DFT results

monoclinic Ga₂O₃, O self-interstitial paired with the O self-interstitial, charge 0, on the O site with 3 Ga at 1.84 to 1.94 Å, atom: O with 1 O at 1.47 Å and 3 Ga at 1.93 to 2.24 Å, bonded to the defect's own O / r2SCAN meta-GGA / QTAIM atomic charge of O in the ground state -0.76 e / O Bader charge variation ΔQ with respect to the perfect lattice 0.54 e
defect complex of Hf_In and H near the interface of amorphous HfO₂ on amorphous In₂O₃, depth in a-In₂O₃ = 3.0 Å, relative to interface 1 / r2SCAN meta-GGA (remark: one site in one model; shallow levels aren't counted; includes a wider rearrangement of the stack) / stable charge state at the VBM of amorphous In₂O₃ 4 e / q at E_F = E_CBM of amorphous In₂O₃ 2 e
monoclinic HfO2 in P21/c, interstitial W, charge +1, spin 1/2, about C1 symmetry, nucleus: O with 1 W at 2.10 Å and 3 Hf at 2.10 to 2.19 Å, 2.1 Å from the atom with the most spin, mean of 2 alike / HSE06 hybrid DFT / isotropic hyperfine interaction with the oxygen-17 nucleus -0.48 MHz / uniaxial hyperfine constant b of the oxygen-17 nucleus (A∥ = a + 2b) -3.36 MHz / ¹⁷O quadrupole coupling constant -2.60 MHz / η_EFG 0.58 / N↑ − N↓ in the atom's Voronoi cell 0.028 electrons / spin-up minus spin-down p occupation in the atom's PAW sphere 0.006 electrons
β-Si3N4(0001) with 6.0 NH2 and 6.0 NH per nm², surface N atom (bonded to 3 H and Si; donating an H bond to N, donating an H bond to O; level with the adsorbate-free surface's top heavy atom) beside reacted hexafluoroacetylacetone (enol) (split into C5HF6O2 (with no bond to the surface) and H (on N)), coverage 0.67 per nm² / r2SCAN on r2SCAN+rVV10 geometries (remark: other products may be lower) / Q_Bader of N (ground state) -1.55 e / final-state partial charge on N from Bader analysis, including the charge of the core hole -1.45 e
a 4-atom Ti cluster on TiN(111), with a full layer of O in the places of the next N, lowest flat-lying form / r2SCAN+rVV10 (remark: its magnetic state differs between methods; an idealized termination) / shortest Ti-Ti internuclear distance in the cluster 2.76 Å / nearest-neighbor distance to a surface O atom 1.89 Å / Hirshfeld-partitioned net spin moment on the supported cluster 6.0 Bohr magnetons / cluster–support adhesion energy, E_adh (gas-phase cluster fixed in the adsorbed geometry as reference, positive for binding) 13.87 eV
alpha-quartz SiO₂, N replacing O paired with N replacing O, charge -1, spin 1/2, about C1 symmetry, nucleus: O with 2 Si at 1.59 to 1.65 Å, 2.73 Å from the atom with the most spin / HSE06 hybrid DFT (remark: HSE06, which gave the structure, may spread the hole too far) / isotropic hyperfine interaction with the oxygen-17 nucleus 2.79 MHz / uniaxial hyperfine constant b of the oxygen-17 nucleus (A∥ = a + 2b) -1.19 MHz / ¹⁷O quadrupole coupling constant -4.99 MHz / η_EFG 0.21 / N↑ − N↓ in the atom's Voronoi cell 0.003 electrons / spin-up minus spin-down p occupation in the atom's PAW sphere 0.005 electrons
dimerized Si₀.₅Ge₀.₅(100) (2×1) precovered with one H per dimer atom and loaded with an additional 2.4 HF per nm², recoil ejection of SiF3 from the surface, T = 0 K, supercell area 1.22 nm², one trajectory following a 4.088 eV outward normal recoil of the whole SiF₃ species, with its Si atom 1.01 Å deeper than the topmost atom and 1 Si–Ge bond to the surface / r2SCAN molecular dynamics / maximum displacement magnitude among slab atoms when the SiF₃ has just cleared the surface 0.59 Å
t-ZrO₂, H at an interstitial site / r2SCAN meta-GGA / hydrogen Bader net charge at a total defect charge of +1 0.58 e / hydrogen Bader net charge at a total defect charge of -1 -0.53 e
gas-phase dissociation HfCp(OH)2⁺ → HfCp(OH)⁺ + OH / ωB97M-V//ωB97X-D3(BJ) (remark: not checked against measurements) / E_diss at 0 K 5.73 eV
amorphous InGaZnO4 of low density (5.53 g/cm³), O atom (neighbours Ga at 1.85 Å (which has 3 O), Zn at 1.94 Å (4 O), In at 2.12 Å (6 O); 2.89 Å from the defect) at an O vacancy (charge 0; the missing O was bonded to 1 In, 1 Ga and 1 Zn; nearest metals Ga at 1.6 Å, In at 1.8 Å, Zn at 1.9 Å, Zn at 3.1 Å and Zn at 3.1 Å) / LAK with a full core hole on r2SCAN geometries (remark: such values missed their lab check; a learned potential made the glass; includes a lasting rearrangement of the glass) / O K-edge onset energy relative to that of the same atom in the defect-free cell -1.03 eV / shift of the intensity-weighted mean energy of the O K-edge absorption vs. the same atom with the defect absent -0.23 eV
gas-phase dissociative electron attachment e⁻ + AlCl2(OPh) → AlCl2 + OPh⁻ / r2SCAN-D4//ωB97X-D3(BJ) (remark: not checked against measurements) / reaction threshold energy from thermochemistry at 0 K 1.68 eV
gaseous GaH2(PH3)⁺, singlet, cation of: dihydrido(phosphine)gallium / ωB97X-D3(BJ) / center-to-ligand Ga-H separation 1.534 Å / r(Ga-P) 2.458 Å / H–Ga–H angle 143 ° / H–Ga–P interatomic angle 108 °
wurtzite Al0.83Sc0.17N with Ga on 16.7% of the cation sites, stress-free, one quasi-random Al32Sc8Ga8N48 cell, single domain / r2SCAN meta-GGA (remark: not checked against measurements) / stiffness matrix element C11 343 GPa / stiffness matrix element C12 142 GPa / stiffness matrix element C13 120 GPa / stiffness matrix element C33 299 GPa / stiffness matrix element C44 104 GPa
Ru(0001) with a quarter monolayer of atomic oxygen adsorbed at hcp hollows in a (2×2) arrangement, F atom (in a molecule with no bond to the surface; bonded to Cl; F-Cl 1.70 Å) of intact adsorbed ClF3, surface coverage 0.99 nm⁻² / RPBE ΔSCF on r2SCAN+rVV10 geometries (remark: not checked against measurements; partly dissociated, with a bond stretched by over 18%; at best metastable, as a reacted form is lower; a charge-transfer final state, so the main line may lie higher) / F 1s core-electron binding energy (CEBE) shift vs. isolated ClF₃ (F attached to Cl, 1.61 Å from the adjacent heavy atom), with the work function of the surface without adsorbate added -6.39 eV
process HF + Si(NH₂)(NHSiH₃)₃ → SiF(NHSiH₃)₃ + NH₃ in the aqueous phase, undissociated solutes at 1 mol L⁻¹ in pure water, no explicit solvent molecules / LC-ωPBE-D3(BJ)/SMD//B3LYP-D4 (remark: checked against only a few measurements; the continuum hydrates HF too weakly) / Δ_rG(25 °C) -86.3 kJ mol⁻¹
Ir(111), with a quarter layer of O in fcc hollows (2×2), O atom (in C3H5O; bonded to C, and to Ir of the surface) of reacted EtCOOH (split into C3H5O (on Ir and O) and OH (on Ir)), coverage 0.98 per nm² / r2SCAN+rVV10 (remark: other products may be lower) / internuclear distance of the oxygen-carbon bond 1.27 Å / distance from adsorbate O to the bonded surface Ir atom 2.06 Å / vertical distance above the highest heavy atom of the adsorbate-free surface 0.8 Å
Co native oxide surface model: wurtzite CoO(0001), 5.7 OH/nm², all bridging, reaction Ru(tmm)(CO)3 → Ru(tmm)(CO)2* + CO (Ru(tmm)(CO)3 = tricarbonyl(trimethylenemethane)ruthenium) at a full inhibitor layer of acetic acid (bound by AcOH + OH* → C2H3O2* + H2O; 5.7 per nm²), less one molecule per cell,, 1.40 nm² supercell, gas pressure 10 Pa / transition-state theory on optB88-vdW//r2SCAN+rVV10 (remark: not checked against measurements; this method nearly closes the oxide's gap; with estimated vibrations) / log10 of the surface reaction rate constant relative to the adsorbed state, k in s⁻¹, T = 250 °C -7.0
WOF₄(AsH₃) → WOF₄ + AsH₃ (gas phase) / ωB97M-V//ωB97X-D3(BJ) (remark: not checked against measurements) / BDE at 0 K 0.35 eV
6-atom Sn cluster on clean W₂N(001) in the tetragonal β-Mo₂N structure type, lowest-energy 2D structure, lying flat / DFT (PBEsol) (remark: the surface is metastable, as it has a lower form) / shortest Sn-Sn internuclear distance in the cluster 3.28 Å / nearest-neighbor distance to a surface N atom 2.49 Å / net Bader charge of the cluster 0.24 e / Hirshfeld-partitioned net spin moment on the supported cluster 0.0 Bohr magnetons / cluster–support adhesion energy, E_adh (gas-phase cluster fixed in the adsorbed geometry as reference, positive for binding) 17.96 eV
gaseous AlMe2(StBu), name: (tert-butanethiolato)dimethylaluminium / ωB97X-D3(BJ) / center-to-ligand Al-C separation 1.952 Å / r(Al-S) 2.178 Å / C–Al–C angle 121 ° / smallest ∠(C–Al–S) 113 ° / largest C–Al–S bond angle 126 °
zinc blende GaAs, O at an interstitial site, charge -2, atom: O with 4 Ga at 2.06 Å, part of the defect / HSE06 ΔSCF on r2SCAN geometries (remark: such values missed their lab check; one k-point can split like atoms by about 0.3 eV) / O 1s core-level shift with respect to O_As in the +1 charge state -2.46 eV
gaseous Ir(CO)(CNMe), name: carbonyl(methyl isocyanide)iridium / ωB97M-V without VV10//ωB97X-D3(BJ) (remark: not checked against measurements) / isotropic static electronic polarizability 15.1 Å3
gaseous B(OEt)3 / PBE0-D3(BJ) / dipole moment 0.30 D / E_HOMO -8.01 eV / computed HOMO-LUMO separation 7.88 eV / zero-point vibrational energy (ZPVE) 575.5 kJ mol⁻¹ / standard molar entropy at 298 K 454 J/(mol K) / strongest infrared absorption peak, harmonic wavenumber 1368 cm⁻¹
reaction of the HF₂⁻ ion with Si(GeH₃)₃-H (a cluster model of SiGe) in water that breaks the Si-H bond, microsolvated by 3 extra waters, 1 mol/L etchant, associative route / ωB97M-V/SMD//B3LYP-D4 (remark: this method missed its lab check; the change with temperature is unreliable) / Δ‡G at 80 °C (greatest increase from the reactants or any preceding local minimum) 99.7 kJ mol⁻¹ / log₁₀(k_TST/s⁻¹) per bond (80 °C, [etchant] = 1 M) -1.9
aqueous cleavage of the Al-O bond of [AlF2(H2O)3-OH2]⁺ by water, solvent exchange reaction in pure water, 3 more waters included explicitly / DLPNO-CCSD(T)/CBS//B3LYP-D4 plus ωB97M-V/SMD solvation (remark: this method missed its lab check) / Gibbs free energy of association of the separated reactants into the reactant complex at 25 °C 1.6 kJ mol⁻¹ / transition-state Gibbs energy with respect to the separated reactants (Al–O scission, 25 °C) 30.9 kJ mol⁻¹ / G(product complex) − G(separated reactants) at 25 °C -0.2 kJ mol⁻¹
amorphous oxide with a metal composition of In:Ga:Zn = 2:1:2, Zn atom (neighbours O at 1.93, 1.98 and 1.98 Å; nearest metal Ga at 2.85 Å; 1.85 Å from the defect) with the most spin in its sphere at an O vacancy (charge +1; the missing O was bonded to 1 In, 1 Ga and 1 Zn; nearest metals Zn at 1.8 Å, In at 1.9 Å, Ga at 2.4 Å, Zn at 3.0 Å and In at 3.3 Å) / LAK on r2SCAN geometries (remark: not checked against measurements; a learned potential made the glass; the isotropic part lacks core polarization; this form is never the stable one in HSE06) / a_iso(⁶⁷Zn) 284 MHz / smallest-magnitude principal component of the zinc-67 hyperfine interaction 273 MHz / ⁶⁷Zn hyperfine tensor eigenvalue of second-largest magnitude 275 MHz / principal value of A(⁶⁷Zn) with the largest magnitude 304 MHz
gaseous CoOBr, name: bromooxocobalt / binary-encounter-Bethe (BEB) theory on Hartree-Fock orbitals with an ωB97M-V threshold (remark: not checked against measurements; its ionization threshold is unsure; Hartree-Fock's electronic state may differ from DFT's) / maximum of the total ionization cross section σ_ion(E) for electron collisions 7.91 Å² / energy of the electron-impact ionisation cross-section maximum 76 eV
W in Im-3m / PBEsol + Boltzmann transport with electron-phonon scattering / phonon contribution to the electrical resistivity at 295 K 5.04 μΩ·cm / electron mean free path λ at 295 K, from the ρλ product and the phonon-limited resistivity 15.6 nm
gas-phase ion-pair formation e⁻ + B(OiPr) → B⁻ + OiPr⁺ (rearranged) + e⁻ / PBE0-D3(BJ)//ωB97X-D3(BJ) (remark: not checked against measurements) / reaction threshold energy from thermochemistry at 0 K 11.39 eV
Mo(C6H6)2 adsorbed on Mo(110) precovered with 1.1 C6H6 per nm², 1.75 nm² cell / r2SCAN+rVV10//rev-vdW-DF2 (remark: the same calculation in rev-vdW-DF2 missed its lab check on clean surfaces) / adsorption energy E_ads (negative = bound) -1.97 eV / weakening of adsorption relative to the clean surface (positive if weaker) 0.31 eV
Ga DB backed by three N atoms near the GaN(0001)/Al₂SiO₅ interface, 0.9 Å into the GaN from interface 1, the Ga face, (0001), of GaN against Al2SiO5, total charge +1, reaction: Ga-H + H on an anion → bare Ga + H2 / r2SCAN meta-GGA (remark: one path at one site in one model; the reactants have a lower arrangement; not checked against measurements) / E_a,fwd 0.09 eV / ΔE_rxn -0.06 eV
a Ge dangling bond (backed by two O and one Ge) near the interface of GeO2 on Ge(001) (model 2), 1.2 Å into the amorphous GeO2 from interface 1 / TASK (remark: one site in one model; the same calculation in HSE06 missed its lab check) / defect level (+1/-1) above E_V of germanium 0.22 eV